Simulation summary

Task: estimate the DFT (r2SCAN) result for Co6Ge3Mn2V (No. 71).
Answer: avg. distance from V to its 8 NNs 2.440 Å

Task: estimate the DFT (r2SCAN) result for Co8Ga2MnV5 (No. 38).
Answer: avg. distance from V to its 8 NNs 2.483 Å